First-principles data

According to HSE06, Cr substituting for Ru in TaRuP (space group Pnma) (1 in 8) (remark: doubtful: the cell isn't fully relaxed) has a density of states within about 0.4 eV of the Fermi level of 0.290 states/eV per atom.

According to r2SCAN+SOC, As_P (site 1 of 3) in orthorhombic Ca2Ir3RhP4 (space group C222, orthorhombic) (1 in every 12 substituted) has a density of states within about 0.4 eV of the Fermi level of 0.405 states/eV per atom.

According to r2SCAN, Sn_Mg in hexagonal Mg3Zr4 (space group P6_3/m, hexagonal) (1 in every 12 substituted) has a density of states within about 0.4 eV of the Fermi level of 0.766 states/eV per atom.

According to HSE06, Pb_Ga in tetragonal SrIn6Ga2 (space group P4/mmm, tetragonal) (1 in every 8 substituted) (remark: doubtful) has a density of states within about 0.4 eV of the Fermi level of 0.373 states/eV per atom.

According to LDA, neutral C_i in monoclinic ZrNb4CrC6 (space group P2/m, monoclinic) (24-site supercell) (remark: not the ground state) has a density of states within about 0.4 eV of the Fermi level of 0.440 states/eV per atom, a spin polarisation near the Fermi level of 3.19 %, a net spin moment of the cell of 1.419 μB and a largest spin moment on one atom of 0.730 μB.

According to r2SCAN, a neutral H interstitial in WRuIr2O8 (space group Cmm2) (24-atom cell) has a density of states within about 0.4 eV of the Fermi level of 0.404 states/eV per atom.

According to HSE06+D3(BJ), Pt2SSe2Te (space group Cm) has a density of states within about 0.4 eV of the Fermi level of 0.115 states/eV per atom.

According to TM, Au_Pd in tetragonal La2Ir3PdAl4 (space group P-4m2, tetragonal) (1 in every 4 substituted) has a density of states within about 0.4 eV of the Fermi level of 0.661 states/eV per atom.